Simulation summary

the hcp Ru(0001) / 7.1 N atoms per nm² / fcc Rh(111) junction, listed from the bottom up, strained by up to 0.3%, close-packed rows parallel | RPBE (remark: the same calculation in r2SCAN missed its lab check; an idealized interface) | interface-stack work of separation, weakest plane: 2.05 J m-2
MoSi2 (molybdenum silicide) (I4/mmm, #139), Cu(i) migration | RPBE on r2SCAN geometries (remark: not checked against measurements; may not be converged with the cell's size) | E_sol of Cu at the highest saddle point (μ_Cu = E_bulk): 6.21 eV
gas-phase dissociative ionization e⁻ + PtCp(OH) → Pt(OH) + Cp⁺ + 2 e⁻ | r2SCAN-D4//ωB97X-D3(BJ) (remark: not checked against measurements) | thermochemical threshold Eth(0 K): 11.61 eV
Si substituting for Ru at the RuAl(110)/Ta-terminated WC-type TaN(0001) coincidence interface, one solute atom per 1.51 nm², matched at 6:10 surface cells, rotated by 24.7°, TaN strained by 1.6% and -0.5% | RPBE (remark: not checked against measurements; an idealized interface, with no sites tried inside the TaN; a lower, rearranged form isn't counted) | E_seg at the most stable segregation site, relative to a substitutional site in bulk RuAl (negative if bound): -0.33 eV
electron-induced dipolar dissociation of gaseous ZrO2 into O⁻ and ZrO⁺ | r2SCAN-D4//ωB97X-D3(BJ) (remark: not checked against measurements) | thermochemical threshold Eth(0 K): 11.91 eV
an isolated pair of neutral P and Cr atoms, lowest electronic state found, classical scattering by the repulsive part of the potential, by centre-of-mass energy | scalar-relativistic LDA (remark: not checked against measurements) | transport cross section at 100 eV: 2.99 Å² | transport cross section at 300 eV: 1.81 Å² | transport cross section at 1000 eV: 0.859 Å² | transport cross section at 3000 eV: 0.387 Å²
Si-substituted NiAl(100) (Al-terminated, one Al → Si, site depth 5.7 Å) | BEEF-vdW on rescaled rev-vdW-DF2 geometries (remark: the same calculation in rev-vdW-DF2 missed its lab check on pure metals; the clean slab may be magnetic) | substitution energy of Si for Al relative to bulk Si and bulk Al: 0.43 eV
pristine molybdenum (110) substrate, surface Mo atom (bonded to 10 Mo, and to F of the adsorbate; level with the adsorbate-free surface's top heavy atom; one of 7 alike) beside reacted SF6 (split into S (on Mo) and 6 × F (on Mo)), coverage 0.89 per nm² | r2SCAN ΔSCF on r2SCAN+rVV10 geometries (remark: its lab check passed, but had no case like this; other products may be lower) | Mo 3d5/2 core-level binding energy (CLBE, Fermi-level reference, aligned to one measured peak): 227.86 eV | molybdenum 3d5/2 core-electron binding energy shift (ΔCEBE) from the same level in the substrate: -0.04 eV | Mo 3d5/2 initial-state shift vs. the substrate line: 0.00 eV | final-state term of ΔEB(Mo 3d5/2) relative to the substrate peak: -0.04 eV
bare α-Al2O3(0001), band of the antisymmetric N-C stretch of CH3 bonded to N (mixed with the skeletal bend at Al bonded to N and three O; one mode per cell) at the reacting site after the step SiMe3(NMe2) → SiMe3* + NMe2*, 1.4 nm² cell | GGA-PBEsol (remark: the product may have lower forms) | average length of the stretching bonds: 1.441 angstrom
2H-WS2, erbium on the tungsten site (Er(W)) | r2SCAN+rVV10 with HSE06 band edges (remark: a charge may not be stable; an unsure finite-size correction; this method missed its lab check; 4f levels left out) | transition level ε(2-/3-) measured from the VBM: 1.53 eV | transition level ε(2-/3-) measured down from the CBM: 0.05 eV
4H-SiC, titanium interstitial (Ti(i)), net spin 2 μB at charge +2 and 3 μB at charge +1 | DD-r2SCAN + one-dimensional multiphonon theory with HSE06 coupling (remark: from an extrapolated curve; other routes probably dominate; depends on where the coupling is taken; such values missed their lab check badly, and real capture can be far faster) | direct non-radiative multiphonon capture cross-section for electrons at 300 K, defect initially in charge state +2: 2.7e-21 cm²
aqueous cleavage of the Ga-O bond of [Ga(OH)3-OSi(OH)3]⁻ (a cluster model of a silicate of Ga) by H2O2 (keeping its O-O bond), 3 further explicit waters, etchant at 1 mol/L, a path on which the metal first binds the new group | ωB97M-V/SMD//B3LYP-D4 (remark: this method missed its lab check; includes the metal's uptake of water; the metal may hold too few waters; forms with a further bridge, which can be much lower, were left out) | Gibbs free energy change from the separated reactants to the product complex at 25 °C: 18.8 kJ/mol
amorphous InGaZnO4, O atom (bonded to 2 Ga and 1 Zn; to 1 In, 2 Ga and 1 Zn without the defect; 3.22 Å from the defect) at interstitial H (charge +1; as a hydroxyl; nearest metals In at 2.6 Å, In at 2.7 Å, Ga at 3.0 Å, Ga at 3.0 Å and Zn at 3.4 Å) | r²SCAN (remark: not checked against measurements; a learned potential made the glass; without the cell's charged background, about 0.2 eV higher per unit of positive charge; with the core hole its sign may differ) | initial-state contribution to the O 1s binding energy shift from the average over O atoms in the defect-free film: 0.15 eV | initial-state O 1s core-level binding energy shift relative to the same atom in the defect-free structure: -0.61 eV
amorphous TiO2 with 4.1 OH/nm², bis(ethylcyclopentadienyl)ruthenium adsorbed on a full inhibitor layer of acetic acid (bound by AcOH + OH* → C2H3O2* + H2O; 4.1 per nm²), less one molecule per cell,, 1.46 nm² cell, gas at 10 Pa | transition-state theory on rev-vdW-DF2//r2SCAN+rVV10 (remark: not checked against measurements; one patch of a glass that a learned potential made; with estimated vibrations) | log10 of the equilibrium fractional coverage of the molecular (non-dissociated) precursor state at 250 °C, ignoring its reactions: -5.5
amorphous HfO2 with 6.7 OH/nm², methoxo(methyl)bis(methylcyclopentadienyl)hafnium adsorbed on a full inhibitor layer of butanethiol (bound by BuSH + OH* → C4H9S* + H2O; 3.3 per nm²), less one molecule per cell,, 1.19 nm² cell | r2SCAN+rVV10 (remark: one patch of a glass that a learned potential made) | shortest distance from the molecule's C to an inhibitor's H: 2.54 angstrom | vertical position of the precursor's Hf atom relative to the topmost non-hydrogen atom of the unperturbed layer, positive above: 1.7 angstrom | net Bader charge of the adsorbed molecule: 0.01 e
gaseous FeOF2, name: difluorooxoiron | CCSD(T)//ωB97X-D3(BJ) (remark: not checked against measurements) | vertical ionization potential: 11.97 eV | vertical EA: 3.05 eV | adiabatic electron affinity EA_ad: 3.70 eV | vertical detachment energy of the anion: 4.25 eV
gas-phase dissociative ionization e⁻ + ZnMe2(PMe3) → ZnMe2⁺ + PMe3 + 2 e⁻ | PBE0-D3(BJ)//ωB97X-D3(BJ) (remark: not checked against measurements) | thermochemical threshold Eth(0 K): 9.15 eV
rutile SnO2, hydrogen on the oxygen site (H(O)), charge +1, no free-carrier scattering, 1e20 defects/cm³, 300 K, relaxation-time approximation | PBEsol (partly with r2SCAN force constants) + T-matrix and Boltzmann transport (remark: the same calculation in r2SCAN missed its lab check on dopants that give free carriers; the defect's scattering is probably a little low; rough, as a distortion around the defect is nearly unstable) | 50% accumulation frequency of the lattice thermal conductivity: 3.2 THz | phonon mean free path at 50% cumulative thermal conductivity: 34 nm
I in place of one Si atom 2.5 Å below the Ni/Si-terminated NiSi(111) surface, axes b < a < c | r2SCAN+rVV10 on rescaled rev-vdW-DF2 geometries (remark: the same calculation in rev-vdW-DF2 missed its lab check on pure metals) | E_f(I_Si) vs. HI(g) − 0.5 H2(g) and solid Si: 3.52 eV | segregation energy E_seg with respect to the same type of site at a depth of 4.9 Å (negative if this site is favoured): -0.25 eV
α-quartz SiO2, sulfur on the oxygen site (S(O)) | r²SCAN | closest sulfur–silicon distance, charge state +1: 2.17 angstrom | S off-site displacement, q = +1: 0.65 angstrom | closest sulfur–silicon distance, charge state 0: 2.06 angstrom | S off-site displacement, q = 0: 0.62 angstrom | closest sulfur–silicon distance, charge state -2: 2.05 angstrom | S off-site displacement, q = -2: 0.65 angstrom
Ge (Fd-3m, #227), Te_Ge at the (111) CTB, charge 0, relative to its site in the bulk | PBEsol on rescaled r2SCAN geometries (VASP) (remark: not checked against measurements; the reference site may not be converged; the charge may not stay on the guest; a lower structure may be missing) | site energy at 1.2 Å from the fault center (hexagonal stacking): -0.112 eV | relative energy of the site with local cubic stacking at a distance of 2.1 Å from the middle of the fault: -0.195 eV
aqueous cleavage of the Si-O bond of Si(OSi(OH)3)F2-OSi(OH)3 (a cluster model of SiO2) by HF, 3 further explicit waters, etchant at 1 mol/L, associative path | ωB97M-V/SMD//B3LYP-D4 (remark: this method missed its lab check) | electronic energy of the reactant complex relative to the isolated reactants: -49.9 kJ/mol | electronic energy of TS1 (Si–F bond formation and H transfer) relative to the separated reactants: -31.8 kJ/mol | ΔE_elec of the first intermediate (adduct) vs. separated reactants: -63.8 kJ/mol | relative electronic energy of TS2 (H transfer, separated reactants as zero): -40.2 kJ/mol | INT2 (adduct) electronic energy relative to infinitely separated reactants: -43.2 kJ/mol | electronic energy of TS3 (Si-O bond cleavage) relative to the separated reactants: -38.2 kJ/mol
gaseous RuCl3Br, name: bromotrichlororuthenium | PBE0-D3(BJ)//ωB97X-D3(BJ) (remark: not checked against measurements) | vertical detachment energy of the anion: 4.53 eV
non-crystalline In–Ga–Zn oxide with [In]:[Ga]:[Zn] = 1:3:6, O atom (neighbours Ga at 1.84 Å (which has 4 O), Zn at 2.04 Å (4 O), Zn at 2.06 Å (4 O), In at 2.20 Å (6 O); 3.68 Å from the defect) at an O vacancy (charge +2; the missing O was bonded to 2 In, 1 Ga and 1 Zn; nearest metals In at 2.0 Å, Zn at 2.2 Å, Ga at 2.3 Å, In at 2.7 Å and Zn at 3.3 Å) | r2SCAN with half a core hole (remark: such values missed their lab check; a learned potential made the glass; includes a lasting rearrangement of the glass) | defect-induced shift of the same atom's O K-edge onset: 0.13 eV | E_centroid(with defect) − E_centroid(without defect) for the same atom's O K-edge absorption: 0.25 eV
process AsH2(CF3)(g) + e⁻ → AsH(CF3)⁺(g, rearranged) + H(g) + 2e⁻ | ωB97M-V//ωB97X-D3(BJ) (remark: not checked against measurements) | thermochemical threshold Eth(0 K): 11.88 eV
Al2O3/SiO2 (IL)/Si(001), O atom (bonded to 2 Si at 1.59 to 1.62 Å with an angle of 128°; 2.4 Å into the amorphous SiO2 from the Si/SiO2 interface at the channel's upper face) in a stack | r2SCAN ΔSCF on HSE06 geometries (remark: atoms' shifts narrowly missed their lab check; one small model of the interface) | ΔEB(O 1s) relative to the average inside the amorphous SiO2 on the upper channel face: -0.22 eV
krypton–tin neutral-atom pair in isolation, lowest electronic state found, head-on collision, by centre-of-mass energy | scalar-relativistic r2SCAN (remark: not checked against measurements) | classical turning point at 1000 eV: 0.681 angstrom | classical turning point at 3000 eV: 0.4784 angstrom
(100)-oriented HfF4 surface, reaction Hf* + F* + CH3OH(g) → Hf(OCH3)* + HF(g) at a top Hf atom (originally bonded to 6 F), 1.52 nm² cell | RPBE//r2SCAN+rVV10 (remark: not checked against measurements) | ligand uptake energy (negative = exothermic): 0.15 eV
substitutional N at the O site in a-InGaZnO with In:Ga:Zn = 2:1:2, at an O site originally bonded to Zn at 1.96 Å, In at 2.10 Å, In at 2.18 Å, In at 2.33 Å | HSE06 (relaxed in HSE06) (remark: a learned potential made the glass; not checked against measurements, and a related check on crystals missed; one site in one model; may include the glass's own relaxation; includes a lasting rearrangement of the glass) | defect correlation energy U_eff: -0.47 eV
gas-phase dissociative ionization e⁻ + TiCl4(OMe2) → TiCl4⁺ + Me2O + 2 e⁻ | r2SCAN-D4//ωB97X-D3(BJ) (remark: not checked against measurements) | thermochemical threshold Eth(0 K): 11.50 eV
manganese–iridium neutral-atom pair in isolation, lowest electronic state found, head-on collision, by centre-of-mass energy | scalar-relativistic MP2 (remark: not checked against measurements; lacks spin-orbit coupling, which matters here; less sure, as one determinant describes the pair poorly) | classical turning point at 1 eV: 1.823 angstrom
reaction Al(Cp)* → Al* + (Cp)* on Al-terminated θ-CuAl2(001) | optB88-vdW//rev-vdW-DF2 (remark: this method puts whole depositions too far uphill) | reaction energy at infinite separation of the adsorbed species: -0.37 eV